{"formula": "low-density amorphous InGaZnO₄ (mass density 5.53 g/cm³) containing an H_i defect", "case": "charge state +1, H forms a hydroxyl on an O with one Zn (2.12 Å) and two In neighbours (2.17, 2.21 Å), nearest other O 1.85 Å from H", "xc": "r2SCAN", "remark": "a learned potential made the glass; this method's wavenumbers just missed their lab check", "O-H stretching mode frequency (harmonic) [cm^-1]": 3338, "oxygen–hydrogen bond length [Å]": 0.986, "Bader charge of the hydrogen atom [e]": 0.61}